formula  space group  theory  highest spin moment of any atom [μ_B]
GdAgOSe  P4/nmm  r2SCANh  6.782